DFT results

Ti<sub>5</sub>Ge (C2/m) by DFT (r2SCAN) => enthalpy of formation -0.3 eV atom⁻¹
TiMo (Pm-3m) by DFT (r2SCAN) => enthalpy of formation 0.0 eV atom⁻¹
K<sub>2</sub>NiC<sub>25</sub>N(PF<sub>6</sub>)F<sub>4</sub> (P1) by r2SCAN+rVV10 => enthalpy of formation -0.9 eV atom⁻¹
MnIrB (P-62m) by DFT (r2SCAN) => enthalpy of formation -0.4 eV atom⁻¹
TmTe (P6<sub>3</sub>/mmc) by DFT (r2SCAN) => enthalpy of formation -1.4 eV atom⁻¹
Ga<sub>3</sub>WN<sub>5</sub> (P2<sub>1</sub>) by DFT (r2SCAN) => enthalpy of formation -0.5 eV atom⁻¹
Nb<sub>3</sub>As<sub>4</sub> (R-3m) by r2SCAN+rVV10 => enthalpy of formation -0.6 eV atom⁻¹
LaFe<sub>4</sub>Si<sub>2</sub> (P4<sub>2</sub>/mnm) by DFT (r2SCAN) => enthalpy of formation -0.3 eV atom⁻¹
hexagonal VB<sub>2</sub> by DFT (r2SCAN) => enthalpy of formation -0.8 eV atom⁻¹ [expt.: formation enthalpy -203.67 kJ/mol (298 K)]
Cs5Ca10Br2Cl2F21 (C2) by DFT (r2SCAN) => enthalpy of formation -3.7 eV atom⁻¹
Cu<sub>3</sub>V<sub>2</sub>O<sub>8</sub> (R-3m) by r2SCAN+U => enthalpy of formation -1.6 eV atom⁻¹
Mg7Ga4 (P-6m2) by DFT (r2SCAN) => enthalpy of formation -0.1 eV atom⁻¹
K4FeTe3 (P213) by DFT (r2SCAN) => enthalpy of formation -1.0 eV atom⁻¹
Th2Fe2In (Immm) by DFT (r2SCAN) => enthalpy of formation -0.1 eV atom⁻¹
Ti<sub>2</sub>VSiP<sub>5</sub> (C2/m) by r2SCAN+rVV10 => enthalpy of formation -0.6 eV atom⁻¹
SrW<sub>4</sub>Ge (Amm2) by DFT (r2SCAN) => enthalpy of formation -0.2 eV atom⁻¹
Cu<sub>3</sub>Si<sub>2</sub>O<sub>7</sub> (P-3m1) by r2SCAN+U => enthalpy of formation -1.8 eV atom⁻¹
HgGa<sub>2</sub>S<sub>2</sub> (C2/m) by r2SCAN+rVV10 => enthalpy of formation -0.5 eV atom⁻¹
Rh3Si (Pmma) by DFT (r2SCAN) => enthalpy of formation -0.3 eV atom⁻¹
Zr<sub>2</sub>W<sub>3</sub>B<sub>3</sub> (P2/m) by DFT (r2SCAN) => enthalpy of formation -0.5 eV atom⁻¹
BaPbGe (P2/m) by r2SCAN+rVV10 => enthalpy of formation -0.6 eV atom⁻¹
Sc<sub>2</sub>TiSnO<sub>6</sub> (R-3) by r2SCAN+rVV10 => enthalpy of formation -3.2 eV atom⁻¹
Cu<sub>6</sub>ZnSn (Pmm2) by DFT (r2SCAN) => enthalpy of formation 0.0 eV atom⁻¹
Ge<sub>2</sub>Te (R-3m) by r2SCAN+rVV10 => enthalpy of formation 0.0 eV atom⁻¹
Pb<sub>3</sub>S (Pbcm) by r2SCAN+rVV10 => enthalpy of formation -0.3 eV atom⁻¹
Ba<sub>2</sub>RhTaO<sub>6</sub> (Fm-3m) by DFT (r2SCAN) => enthalpy of formation -2.7 eV atom⁻¹
Ti2TaNb7Te16 (P-6m2) by r2SCAN+rVV10 => enthalpy of formation -0.6 eV atom⁻¹
KRu<sub>3</sub>Mo<sub>2</sub>O<sub>14</sub> (R-3m) by r2SCAN+U => enthalpy of formation -1.5 eV atom⁻¹
Au<sub>3</sub>IrOF<sub>4</sub> (C2) by DFT (r2SCAN) => enthalpy of formation -0.9 eV atom⁻¹
B<sub>2</sub>O<sub>3</sub> (Cc) by r2SCAN0 => enthalpy of formation -2.5 eV atom⁻¹ [expt.: B2O3 (amorphous): formation enthalpy -297.6 kcal/mol (298 K, glass)]
Cr<sub>2</sub>Te<sub>3</sub> (P-31c) by DFT (r2SCAN) => enthalpy of formation -0.5 eV atom⁻¹
Mn<sub>3</sub>FeV<sub>2</sub>F<sub>12</sub> (P-1) by r2SCAN+U => enthalpy of formation -2.9 eV atom⁻¹